First-principles data

Task: estimate the r2SCAN+rVV10 result for HgF$_2$·H$_2$O (Cm).
Answer: atomic volume 11.2 Å³ per atom

Task: estimate the r²SCAN result for Sc$_2$PtAu (P4/mmm).
Answer: atomic volume 18.5 Å³ per atom